DFT-HSE06 run on Hf2Si2TaZr [Fmm2] finished: volume = 18.0 Å³ per atom